Calculations on MoWPt2 [C2/m] with WC (remark: doubtful: it includes the strain energy of another functional's geometry) yield a formation energy referenced to the Pmma phases of MoPt and WPt of -3.590 meV atom⁻¹.